Calculated properties

| crystal | symmetry | system | theory | remark | result |
|---|---|---|---|---|---|
| 4H-silicon carbide | - | Se_C center, 4H, hexagonal carbon site, +2 charge state, defect density 1e20 cm⁻³, electron-phonon scattering neglected | HSE06 (partly with r2SCAN force constants) + T-matrix and Boltzmann transport | the same calculation in r2SCAN missed its lab check on dopants that give free carriers; the defect's scattering is probably a little low | mean defect-induced phonon scattering rate at 2 THz 0.59 ns⁻¹; mean defect-induced phonon scattering rate at 3 THz 4.4 ns⁻¹; mean defect-induced phonon scattering rate at 4 THz 32 ns⁻¹; mean defect-induced phonon scattering rate at 6 THz 280 ns⁻¹; mean defect-induced phonon scattering rate at 8 THz 97 ns⁻¹; mean defect-induced phonon scattering rate at 12 THz 100 ns⁻¹ |
| alpha-gallium oxide | R3̄c | P_Ga center, uncharged defects, concentration 1×10^20 cm^-3 | HSE06 (partly with r2SCAN force constants) + T-matrix and Boltzmann transport | the same calculation in r2SCAN missed its lab check | mean defect-induced phonon scattering rate at 1.5 THz 1.7 ns⁻¹; mean defect-induced phonon scattering rate at 2 THz 6.3 ns⁻¹; mean defect-induced phonon scattering rate at 3 THz 68 ns⁻¹; mean defect-induced phonon scattering rate at 4 THz 100 ns⁻¹; mean defect-induced phonon scattering rate at 6 THz 110 ns⁻¹; mean defect-induced phonon scattering rate at 8 THz 140 ns⁻¹ |